DFT results

## Ti0.37Hf0.32Al0.31O1.845 glass
r2SCAN results
remark: a learned potential made the glass
static dielectric constant: 19.070